First-principles data

At the r2SCAN meta-GGA level, argon at an interstitial site in trinickel silicide (space group Pm$\bar{3}$m) (another low site, Ar takes a site of Si and pushes that atom out, Ar next to 11 Ni and 2 Si, host Si/Ni displaced off the lattice sites, 0.51 Å from the nearest ideal Si site) shows a shortest Ar-Ni distance of 2.34 Å, a shortest Ar-Si distance of 2.43 Å and a distance of Ar from the nearest vacated Ni site of 2.9 Å.